DFT results

tetragonal TaNbP2O10 [P4mm, No. 99] | PBE | unit cell dimension a 6.501 Å | cell length c 4.123 Å
gamma-lithium aluminum oxide, substitutional N impurity at the O site, with 12.5% nitrogen | PBE | unit cell dimension a 5.265 Å | cell length c 6.334 Å | average distance from the dopant site to its 4 nearest neighbors 1.993 Å | change in cell volume per atom 2.317 %
trigonal Ga4Te2SeS [P3m1, No. 156], substitutional Hg impurity at the Ga site (site 3 of 4), with 6.25% mercury | PBE+D3(BJ) | unit cell dimension a 3.924 Å | cell length c 16.00 Å | average distance from the dopant site to its 4 nearest neighbors 2.616 Å | change in cell volume per atom 0.454 %
tetragonal InGa2As3 [I-4m2, No. 119] | PBEsol | unit cell dimension a 4.094 Å | cell length c 17.53 Å
CuAu-ordered GaAlN2 [P-4m2], P substituting for N, 1 in 16 | PBE | unit cell dimension a 3.213 Å | cell length c 4.525 Å | average distance from the dopant site to its 4 nearest neighbors 2.226 Å | change in cell volume per atom 4.286 %
tetragonal iron trigallide [P42/mnm, No. 136], substitutional Ge impurity at the Ga site (3-fold site), with 8.33% germanium | PBEsol | unit cell dimension a 6.213 Å | cell length c 6.440 Å | average distance from the dopant site to its 3 nearest neighbors 2.374 Å | change in cell volume per atom -0.274 %
trigonal TiSiC2 [P3m1, No. 156], substitutional Al impurity at the Si site (site 4 of 4), 1 of 12 replaced | r2SCAN | unit cell dimension a 3.192 Å | cell length c 21.38 Å | average distance from the dopant site to its 4 nearest neighbors 2.029 Å | change in cell volume per atom 0.757 %
Ga2Al2PAs3 [P-4m2], Si substituting for Ga, under +0.5% of biaxial strain in the (001) plane (on the ordered crystal's own axes), 1 in 8 | PBEsol | unit cell dimension a 3.994 Å | cell length c 11.07 Å | average distance from the dopant site to its 4 nearest neighbors 2.389 Å | change in cell volume per atom -0.640 %
orthorhombic gallium antimonide [Cmc21, No. 36], substitutional Sn impurity at the Sb site, doped with 6.25% tin and biaxially strained by -1% in the (10-10) plane | PBEsol | unit cell dimension a 4.264 Å | unit cell dimension b 7.499 Å | cell length c 7.026 Å | average distance from the dopant site to its 4 nearest neighbors 2.594 Å | change in cell volume per atom -0.168 %
rhombohedral Hf2Ti3CN4 [R-3m, No. 166], substitutional B impurity at the N site (next to 3 Hf and 3 Ti), with 25% boron | r2SCAN | unit cell dimension a 3.131 Å | cell length c 38.62 Å | average distance from the dopant site to its 6 nearest neighbors 2.290 Å | change in cell volume per atom 3.774 %
Mo3CrN4 [P-3m1], In substituting for Cr, 1 in 4 | PBEsol | unit cell dimension a 2.832 Å | cell length c 11.12 Å | average distance from the dopant site to its 6 nearest neighbors 2.214 Å | change in cell volume per atom 3.038 %
orthorhombic stannous oxide [Pmn21, No. 31] | rev-vdW-DF2 | unit cell dimension a 3.365 Å | unit cell dimension b 5.862 Å | cell length c 3.860 Å | ρ 5.876 g/cm3 | average nearest-neighbor distance 2.149 Å | average layer-to-layer distance 5.862 Å; vs experiment: SnO (tetragonal, PbO (red) type, P4/nmm): density = 6.25 g/cm³
shandite-type Ni3Pb2Se2, substitutional Ga impurity at the Pb site (8-fold site), with 25% gallium | PBEsol | unit cell dimension a 5.398 Å | cell length c 14.51 Å | average distance from the dopant site to its 8 nearest neighbors 2.809 Å | change in cell volume per atom -4.324 %
monoclinic TeSe [C2, No. 5], substitutional Bi impurity at the Te site (site 1 of 2), with 5.56% bismuth | PBEsol | unit cell dimension a 13.13 Å | unit cell dimension b 4.150 Å | cell length c 7.376 Å | average distance from the dopant site to its 2 nearest neighbors 2.792 Å | change in cell volume per atom 0.604 %
orthorhombic Mg2CdO3 [Immm, No. 71] | PBEsol | unit cell dimension a 3.086 Å | unit cell dimension b 4.448 Å | cell length c 9.378 Å | ρ 5.393 g/cm3 | average nearest-neighbor distance 2.115 Å | mean Cd–neighbor distance (6 nearest neighbors) 2.292 Å
Hf2NbTi5Si8 [Pmm2], Na substituting for Hf (site 1 of 2), 1 in 4 | r2SCAN | unit cell dimension a 3.627 Å | unit cell dimension b 7.605 Å | cell length c 9.104 Å | average distance from the dopant site to its 12 nearest neighbors 2.963 Å | change in cell volume per atom 0.637 %